DFT results

Calculations on the initial uptake of Mo(CO)6 after the inhibitor aniline (100 Pa; a full layer wherever it stays) on bare Mo(110) versus amorphous Si3N4 with 4.3 NH2 and 4.3 NH per nm² (precursor at 10 Pa) with transition-state theory on optB88-vdW//r2SCAN+rVV10 (no better than guessing on published processes) (remark: r2SCAN+rVV10 missed its lab check on sticking probabilities; first steps on ideal surfaces, not a film's selectivity; one patch of a glass that a learned potential made; the slab has a lower form; this approach missed its lab check on selectivity; uptake on Mo(110) may be too low) yield a lg of the substrate-to-substrate uptake rate ratio, Mo(110) divided by Si<sub>3</sub>N<sub>4</sub>, T = 150 °C of -7.6, a lg of the substrate-to-substrate uptake rate ratio, Mo(110) divided by Si<sub>3</sub>N<sub>4</sub>, T = 250 °C of -6.7 and a lg of the substrate-to-substrate uptake rate ratio, Mo(110) divided by Si<sub>3</sub>N<sub>4</sub>, T = 350 °C of -6.3.
With r2SCAN+rVV10 on r2SCAN geometries, we obtain for the recoil ejection of F from the surface of fluorine-modified silicon (100) (starting surface: clean, p(2×2) asymmetric dimers, amount added: 8.5 atoms/nm²) (momentum imparted along the outward normal to the topmost atom, F, held to the surface by 1 F-Si bond, 1.18 nm² surface cell at 0 K) (remark: the same calculation in r2SCAN missed its lab check on differences between elements' cohesive energies) an energy required to fully detach neutral F without re-optimisation of any atomic positions of 5.79 eV.
Calculations on an O atom (in C4O4W; bonded to C) of the adsorbed product of the step W(CO)5* → W(CO)4* + CO* (earlier: W(CO)6 dissociates at its bond to CO) on Mo(110) (clean surface) (θ = 0.89 nm⁻²) with RPBE ΔSCF on r2SCAN+rVV10 geometries (remark: its lab check passed, but had no case like this; the product may have lower forms; a charge-transfer final state, so the main line may lie higher) yield an O 1s binding energy (referenced to the Fermi level, calibrated to one measured line) of 532.17 eV.
Calculations on the elementary step CH<sub>3</sub>CH* + * → CH<sub>2</sub>CH* + H* on Cu(111) with harmonic transition-state theory on optB88-vdW//rev-vdW-DF2 (remark: the same calculation in rev-vdW-DF2 missed its lab check on barriers) yield a 200 °C forward rate constant, log10(k/s⁻¹) of 4.4, a 300 °C forward rate constant, log10(k/s⁻¹) of 5.8, a 400 °C forward rate constant, log10(k/s⁻¹) of 6.8 and a log10 of the site-normalized backward rate constant in s⁻¹ at unit coverages, 300 °C of 6.6.
Calculations on Co(PF<sub>3</sub>)<sub>3</sub> on the Co/Si-terminated (100) surface of CoSi with RPBE//rev-vdW-DF2 (remark: the same calculation in rev-vdW-DF2 missed its lab check; some starts fell apart, so it may be short-lived) yield a formation energy taking Co(s), HF(g), PH<sub>3</sub>(g) and H<sub>2</sub>(g) as the reference states of -4.38 eV.
Calculations on the aqueous-phase conversion of [La(H<sub>2</sub>O)<sub>9</sub>]³⁺ to [La(NH<sub>3</sub>)(H<sub>2</sub>O)<sub>7</sub>]³⁺ by uptake of neutral NH<sub>3</sub> and loss of 2 H<sub>2</sub>O with r2SCAN-D4/SMD//B3LYP-D4 with 12 explicit outer waters (remark: the same calculation in ωB97M-V/SMD missed its lab check; the method's mean absolute error on like measurements is 1.9 log units) yield a log stability constant (log₁₀ K) at 25 °C of 0.3.
With scalar-relativistic r2SCAN, we obtain for a two-atom system of uncharged S and I in free space (most stable electronic state found) an energy gap between the two lowest electronic configurations found at 0.8 Å of 0.43 eV, an energy gap between the two lowest electronic configurations found at 0.9 Å of 0.45 eV and an energy gap between the two lowest electronic configurations found at 1 Å of 0.86 eV.
With unimolecular rate theory on ωB97M-V//PBE0-D3(BJ), we obtain for gaseous BH2N(CH3)2 (10 Pa partial pressure, N<sub>2</sub> buffer gas at 100 Pa) (remark: this method missed its lab check on main-group rates; faster routes may be missing) a log10 of an upper bound on the summed rates of all one-step unimolecular decomposition channels in s⁻¹ at 100 °C of -32.0, a log10 of an upper bound on the summed rates of all one-step unimolecular decomposition channels in s⁻¹ at 200 °C of -21.0, a log10 of an upper bound on the summed rates of all one-step unimolecular decomposition channels in s⁻¹ at 300 °C of -13.8, a log10 of an upper bound on the summed rates of all one-step unimolecular decomposition channels in s⁻¹ at 400 °C of -8.8 and a temperature where the upper bound to the summed rate of one-step unimolecular decomposition pathways equals 0.01 s⁻¹ of 620 °C.
With r2SCAN+rVV10, we obtain for a short-circuited TiN(111)/Al<sub>0.67</sub>Sc<sub>0.33</sub>N(0001)/TiN(111) capacitor with a wurtzite film and Ti-terminated electrodes (8 cation planes thick, ordered alloy with zigzag chains of the rarer cation, rock-salt TiN strained to fit the film, abrupt single-domain model, with 1 N added for each outermost cation at its top interface, polarized toward the top interface, planes counted from the interface that the polarization points away from) (remark: not checked against measurements; the electrode is strained by up to 5.6%) a layer-averaged cation Bader charge (cation layer 7) of 2.23 e and a layer-averaged cation Bader charge (cation layer 8) of 2.24 e.
Calculations on the model's 10 Hf atoms bonded to six O in the monoclinic HfO2(010) in a stack of m-phase HfO<sub>2</sub>(010) film between TiN(001) contacts with PBEsol on r2SCAN geometries (remark: atoms' shifts narrowly missed their lab check; one small model of the interface; the stack has a lower, rebuilt form; the shift's zero is unsure by a few tenths of an eV; the frozen core made Hf's shifts 21% too large in test molecules) yield an average initial-state Hf 4f XPS shift from the mean binding energy in the monoclinic HfO<sub>2</sub>(010) region 3–5.5 Å away from the metal of 0.04 eV, a lowest hafnium 4f binding-energy shift excluding final-state screening, referred to the average photoemission line in monoclinic-phase HfO<sub>2</sub>(010) between 3 and 5.5 Å from the metal of -0.51 eV and a maximum initial-state Hf 4f core-level shift relative to the mean line in monoclinic HfO<sub>2</sub>(010) at 3 to 5.5 Å from the metal of 0.53 eV.
Calculations on gaseous IrHCl2 with ωB97M-V//PBE0-D3(BJ) yield a spin multiplicity of the ground state of 3.
Calculations on the gas-phase reaction GaH2(OtBu) → GaH2 + OtBu with a collision-limit estimate on ωB97M-V//PBE0-D3(BJ) (remark: not checked against measurements) yield a log10 of the upper limit to the high-pressure-limit rate constant (s⁻¹) at 200 °C of -24.8, a log10 of the upper limit to the high-pressure-limit rate constant (s⁻¹) at 300 °C of -17.2 and a log10 of the upper limit to the high-pressure-limit rate constant (s⁻¹) at 400 °C of -11.9.